Calculated properties

ordered BeHg$_{0.5}$Zn$_{0.5}$Se$_2$ (space group No. 8) by DFT-PBEsol (remark: doubtful) -> average high-frequency dielectric constant 7.856, static refractive index n(0) averaged over directions 2.803
Co$_2$AlSi$_2$ (space group No. 164), biaxially strained by +0.75% in the (10$\bar{1}$0) plane by DFT-PBEsol -> density of states within about 0.2 eV of the Fermi energy 0.294 states/eV per atom, strain energy per atom 1.777 meV/atom, mean biaxial stress (tension positive) 3.101 GPa
VInSbF6 (space group P3) by DFT-r2SCAN (remark: doubtful) -> m$_h$* (harmonic average over directions) 6.772 m_e
Mg$_2$SnPbS$_2$Se$_2$ (space group No. 8) by DFT-r2SCAN -> wavenumber of the lowest-lying optical phonon at the Brillouin zone centre (negative if imaginary) 37.78 cm-1, average high-frequency dielectric constant 9.003, static refractive index n(0) averaged over directions 3.001